Simulation summary

compound & symmetry & functional & remark & v_L (polycrystal) [km/s] & polycrystalline shear wave velocity [km/s] & Debye temperature from elastic constants [K] \\
\hline
ordered Mg0.8Zn0.2S0.2Se0.8 & P1 & PBEsol & - & 4.710 & 2.254 & 259.4 \\
Mn3CoSi & P213 & r²SCAN & doubtful & 6.355 & 3.506 & 494.7 \\
ordered V3Te0.5Se0.5 & Pm-3 & PBEsol & - & 6.594 & 3.746 & 520.5 \\
HfZr2Ru3Co3Al3 & Imm2 & PBEsol & - & 6.092 & 3.356 & 459.6 \\
Nb3MoAl4 & I4mm & PBEsol & - & 6.120 & 3.201 & 418.9 \\
Ta2MnFe & P4/mmm & PBEsol & - & 5.145 & 2.566 & 357.0 \\
Mn3PtNi4 & Cmmm & PBEsol & - & 5.325 & 2.747 & 401.4 \\
ordered CuZn0.5Cd0.5GaS3 & P1 & PBEsol & - & 5.177 & 2.644 & 328.2 \\